At the r2SCAN level, a neutral Se vacancy in CdZn2SeTe2 (I-4m2) (30-atom cell, from the pure elements) shows a formation energy of 3.44 eV.
According to HSE06+D3(BJ), a Bi atom occupying a Se lattice site in WSSe (P-6m2, hexagonal) (x_Bi = 25%) has a computed gap between filled and empty levels of 0.000 eV.
At the BEEF-vdW level, a Te atom occupying a Ga lattice site in tetragonal AgGaS2 (1/8 substitution) shows a net spin moment of the cell of 0.999 μB and a largest spin moment on one atom of 0.268 μB.
According to optB88-vdW, a Bi atom occupying a Nb lattice site in NbSe4 (C2/c, monoclinic) (1/6 substitution) has a density of states within about 0.4 eV of the Fermi level of 0.269 states/eV per atom.
According to PBEsol, Ca2NiO4 (Fd-3m, cubic) has a Poisson's ratio (Hill average) of 0.317, a longitudinal speed of sound in a polycrystal of 7.117 km/s, a transverse speed of sound in a polycrystal of 3.686 km/s and an elastic Debye temperature of 520.7 K.
According to HSE06, the (110) face of Y4AgZn (P4/mmm, tetragonal) (d_slab = 10.0 Å) has a computed band gap of 0.00 eV.
According to r2SCAN, an Au atom occupying a Co lattice site in B2 CoGa (Pm-3m, cubic) (1/16 substitution) has a substitution energy of 0.51 eV.
At the HSE06 level, Y substituting for La in a sheet of LaFI2 (1 in 9) shows a computed widest gap near the Fermi level of 3.839 eV and a computed gap between filled and empty levels of 3.839 eV.
At the r2SCAN level, S substituting for N in B5N4P (I-4) (1 in 16) shows a substitution energy of 5.09 eV.
At the LDA level, a Se atom occupying an As lattice site in TeAsI (C2/m, monoclinic) (1/12 substitution) (remark: doubtful: it includes the strain energy of another functional's geometry) shows a substitution energy of 0.76 eV.
According to r2SCAN, the (10-10) surface of SrZn2 (P63/mmc) (10.0 Å film) has a work function of 2.39 eV.
At the PET-OMAD-S (machine-learned potential) level, Pt4ZnAu3 (Fmm2, orthorhombic) shows a transverse speed of sound in a polycrystal of 1.385 km/s and an elastic Debye temperature of 187.5 K.
According to HSE06, the (110) face of ScW (P4/nmm, tetragonal) (d_slab = 9.1 Å) (remark: doubtful: it includes the strain energy of another functional's geometry) has a surface energy of 1.89 J/m2.
At the DD-r2SCANH level, TlHClBr (Cm, monoclinic) shows a computed widest gap near the Fermi level of 6.072 eV and a computed gap between filled and empty levels of 6.072 eV.
According to HSE06, I substituting for Br in Fr2ScTlBr6 (Fm-3m) (1 in 24) has a lattice constant a of 11.78 Å, a mean distance from the doped site to its nearest neighbour of 2.891 Å and a change in volume per atom of 1.107 %.
At the MS-PBEl level, CrPt5 (Cm, monoclinic) (remark: doubtful: it includes the strain energy of another functional's geometry) shows a formation energy of -0.11 eV/atom.
At the SCAN+rVV10 level, a Ni atom occupying a vanadium lattice site in tetragonal scheelite BiVO4 (I4_1/a, tetragonal) (1/4 substitution) (remark: doubtful: it includes the strain energy of another functional's geometry) shows a substitution energy of 9.07 eV.
At the SevenNet-0 (machine-learned potential) level, a neutral vacancy on the Zr sublattice (site 2 of 2) in Zr8ZnN4 (P-1, triclinic) (26-atom simulation cell, with respect to the elemental phases) shows a formation energy of 2.76 eV.
According to HSE06, the (10-10) surface of Rh2Co (P-3m1) (6.8 Å film) has a computed band gap of 0.00 eV.
At the HSE06 level, RbCaCl3 (R3c, rhombohedral) shows a computed widest gap near the Fermi level of 6.622 eV and a computed gap between filled and empty levels of 6.622 eV.
At the PBEsol level, EuRu2P2 (I4/mmm, tetragonal) shows a density of states within about 0.4 eV of the Fermi level of 1.233 states/eV per atom, a spin polarisation near the Fermi level of 72.10 % and a largest spin moment on one atom of 6.675 μB.
According to rVV10, Ba2As3P3 (Cm) (remark: doubtful: it includes the strain energy of another functional's geometry) has an energy of mixing from BaP3 and BaAs3 in the C2/m structure of 40.13 meV/atom.
According to r2SCAN, an As atom occupying a P lattice site (next to 4 In) in In4AlP4Sb (I-4m2, tetragonal) (1/12 substitution) has a lattice constant a of 4.210 Å, a lattice constant c of 29.82 Å, a mean distance from the doped site to its 4 nearest neighbours of 2.632 Å and a change in volume per atom of 0.666 %.
At the HSE06 level, neutral H in an interstitial position in MoGaO4 (I4_1md, tetragonal) (36-atom simulation cell, with respect to the elemental phases) (remark: doubtful: it includes the strain energy of another functional's geometry) shows a formation energy of -0.28 eV.